PBE0-D3(BJ) on r²SCAN+rVV10 geometries predicts that one Ar atom in a-Na2Si2O5 (at one cell's bottleneck, in a ring of 4 Na, 3 Si and 7 O atoms, centred 0.98 Å from the nearest atom of the undisturbed glass, closest contact Ar to O 2.71 Å) (remark: not checked against measurements; a learned potential made the glass; bonds of the glass change) has a permeation barrier (highest point on the lowest-barrier path through the glass, relative to the free gas) of 1.67 eV and a migration barrier from the lowest-energy site to the highest saddle point on the most favorable path through the glass of 1.58 eV.
r2SCAN gives an O atom (bonded to 2 In and 1 Ga at 1.85 to 2.09 Å) in amorphous In-Ga-Zn oxide (In:Ga:Zn = 1:2:1) (defect-free, quenched sample 5) (remark: such values missed their lab check; a learned potential made the glass) an electric quadrupole coupling constant C_Q of the O-17 nucleus of 4.26 MHz and a quadrupole asymmetry parameter η of 0.31.
HSE06 on r²SCAN+rVV10 geometries predicts that vacancy-compensated Gd-doped Pca2₁ Hf0.5Zr0.5O2, Gd on 12.5% of cation sites and vacancies on 3.12% of O sites (lattice-matched to the polar phase's (001) plane under -2% biaxial strain, own minimum-energy orientation, cation disorder from a single Hf14Zr14Gd4O62 SQS) (remark: not checked against measurements) has a relative energy with respect to the ferroelectric Pca2_1 film of -27.3 meV per formula unit.
PBEsol on HSE06 geometries predicts that Hf incorporated on the Al sublattice neighboring Hf incorporated on the Al sublattice in corundum (aluminium oxide) (charge -1, spin 1/2, about Ci symmetry, nucleus: Al with 6 O at 1.85 to 1.99 Å, 3.57 Å from the atom with the most spin, mean of 2 alike) has a ²⁷Al quadrupolar coupling constant of -3.92 MHz and a Voronoi spin population of the atom of 0.002 electrons.